Computed values

When cubic ScSe(100)/cubic GaP(100) is calculated with r²SCAN+rVV10, the smallest cross-interface atomic separation is 2.76 Å and the interface dipole barrier is -0.812 eV.
When cubic Al(111)/cubic Mo3Al2C(100), fit 3 is calculated with r²SCAN+rVV10, the work of separation W_sep is 3.43 J/m^2, the smallest cross-interface atomic separation is 1.97 Å and the contact potential difference Φ(Al) − Φ(Mo3Al2C) is -0.231 eV.
When Fm-3m LiCl(100) on Pm-3m TlCl(100) is calculated with r²SCAN+rVV10 with HSE06 band edges, the VBO (LiCl − TlCl) is -2.58 eV and the CBO (LiCl − TlCl) is 3.04 eV.
We ran r²SCAN+rVV10 on rhombohedral Al2O3(0001)/cubic ZnTe(110) and found that its work of separation W_sep is 0.460 J/m^2, its smallest cross-interface atomic separation is 2.00 Å and its interface dipole barrier is -0.213 eV.
When rhombohedral ZnSnO3(11-20)/monoclinic SrNb2O6(010) is calculated with r²SCAN+rVV10 with HSE06 band edges, the VBO (ZnSnO3 − SrNb2O6) is -0.117 eV and the CBO (ZnSnO3 − SrNb2O6) is -1.48 eV.
When tetragonal dimolybdenum boride (#140) is calculated with DFT-r2SCAN, the net magnetization is 0.00 μB/atom.
When orthorhombic Mo2C(010)/cubic Na2S(111) is calculated with r²SCAN+rVV10, the smallest cross-interface atomic separation is 2.40 Å.
We ran r²SCAN+rVV10 with HSE06 band edges on orthorhombic Ag2GeS3(100)/trigonal PtS2(0001) and found that its VBO (Ag2GeS3 − PtS2) is 0.205 eV and its CBO (Ag2GeS3 − PtS2) is 0.625 eV.
We ran DFT-r2SCAN on Ti3VC4 (Cmmm) and found that its adhesion work on the Cu(001) surface (r2SCAN meta-GGA) is 1.81 J/m^2.
When VSi2 deposited on InAs(001) is calculated with r²SCAN with HSE06 band edges (remark: this method failed a lab check: a barrier's change between two contacts on one III–V crystal; this method failed a lab check: a barrier's change between two nitrides or other such compounds on Si or Ge), the electron barrier height is -0.348 eV and the hole barrier height is 0.597 eV.
When hexagonal Na3P(10-10)/cubic Si(111) is calculated with r²SCAN+rVV10 with HSE06 band edges, the VBO (Na3P − Si) is -0.228 eV and the CBO (Na3P − Si) is -0.186 eV.
We ran r²SCAN+rVV10 on Cu2BeGeSe4 (I-4) and found that its E_form is -0.45 eV atom⁻¹.
We ran r²SCAN+rVV10 on monoclinic BiVO4(110)/triclinic Te3SeO8(001) and found that its work of separation W_sep is 0.336 J/m^2, its smallest cross-interface atomic separation is 2.73 Å and its interface dipole barrier is 0.304 eV.
When Fm-3m BaO(100) on Pmc21 AlInN2(100) [wurtzite (11-20)] is calculated with r²SCAN+rVV10 with HSE06 band edges, the VBO (BaO − AlInN2) is -1.66 eV and the CBO (BaO − AlInN2) is -0.953 eV.
When Fm-3m Mg2Si(111) on P-3m1 La2O3(0001) is calculated with r²SCAN+rVV10, the work of separation W_sep is 0.964 J/m^2, the smallest cross-interface atomic separation is 2.01 Å and the interface dipole barrier is 0.564 eV.
When the rhombohedral Y2C(0001)/cubic PbSe(111) interface, fit 4 is calculated with r²SCAN+rVV10 with HSE06 band edges (remark: this method failed a lab check: a barrier's change between two metals on one substrate), the hole barrier height is 0.750 eV.
When the cubic Cu(100)/cubic ScF3(100) interface is calculated with r²SCAN+rVV10 with HSE06 band edges (remark: this method failed a lab check: a barrier's change between two metals on one substrate), the electron barrier height is 1.69 eV and the hole barrier height is 7.10 eV.
When P-3m1 HfSe2(0001) on P42/mnm MgF2(110) is calculated with r²SCAN+rVV10, the work of separation W_sep is 0.236 J/m^2, the smallest cross-interface atomic separation is 2.98 Å and the interface dipole barrier is 0.0245 eV.
We ran r²SCAN+rVV10 with HSE06 band edges on orthorhombic Ag2BaSnSe4(010)/cubic InP(111)B and found that its VBO (Ag2BaSnSe4 − InP) is 1.22 eV and its CBO (Ag2BaSnSe4 − InP) is 0.715 eV.
We ran r²SCAN+rVV10 on hexagonal Tb(0001)/rhombohedral Ba3Nb2O8(0001) (remark: this method failed a lab check: work of separation) and found that its work of separation W_sep is 1.69 J/m^2.
When trigonal HfS2(0001)/rhombohedral CaSnO3(0001) is calculated with r²SCAN+rVV10 with HSE06 band edges, the VBO (HfS2 − CaSnO3) is -0.522 eV and the CBO (HfS2 − CaSnO3) is -3.48 eV.
When orthorhombic W2C(010)/monoclinic InTaO4(010) is calculated with r²SCAN+rVV10 (remark: this method failed a lab check: work of separation), the work of separation W_sep is 3.04 J/m^2.
We ran r²SCAN+rVV10 with HSE06 band edges on a WSeTe/MoTeS heterobilayer (remark: unreliable, as it has next to no gap; this method failed a lab check: barrier for holes) and found that its VBO (MoTeS − WSeTe) is -1.30 eV.
We ran r²SCAN+rVV10 on cubic NiSi2(111)/tetragonal TbPO4(110) and found that its smallest cross-interface atomic separation is 1.78 Å and its interface dipole barrier is 0.584 eV.
We ran r²SCAN+rVV10 on cubic Ca(100)/orthorhombic AgCuS(010), fit 3 (remark: this method failed a lab check: work of separation) and found that its work of separation W_sep is 3.07 J/m^2.
When La3Ni6Zn5 (#71) is calculated with DFT-r2SCAN, the rigidity modulus is 25 GPa and the Young's modulus is 70 GPa.
When the hexagonal Zr(10-10)/4H SiC(11-20) interface is calculated with r²SCAN+rVV10 with HSE06 band edges (remark: this method failed a lab check: a barrier's change between two metals on one substrate), the electron barrier height is 1.55 eV and the hole barrier height is 1.59 eV.
When In deposited on Si(111) is calculated with DFT-r2SCAN, the areal energy density of the interface is 0.419 J/m^2.
When cubic BP(110)/cubic NaCl(110) is calculated with r²SCAN+rVV10, the work of separation W_sep is 0.277 J/m^2, the smallest cross-interface atomic separation is 1.98 Å and the interface dipole barrier is 2.17 eV.
When the cubic FeCo(110)/rhombohedral SrCN2(01-12) interface is calculated with r²SCAN+rVV10 with HSE06 band edges (remark: this method failed a lab check: a barrier's change between two metals on one substrate), the electron barrier height is 1.78 eV and the hole barrier height is 2.62 eV.
We ran r²SCAN+rVV10 with HSE06 band edges on tetragonal SnO2(110)/tetragonal InGaP2(100) [zincblende (110)], fit 3 and found that its VBO (SnO2 − InGaP2) is -2.36 eV and its CBO (SnO2 − InGaP2) is -1.28 eV.
We ran r²SCAN+rVV10 with HSE06 band edges on the hexagonal NbN(10-10)/rhombohedral CaCN2(01-12) interface, fit 2 (remark: this method failed a lab check: a barrier's change between two metals on one substrate) and found that its electron barrier height is 3.12 eV and its hole barrier height is 1.74 eV.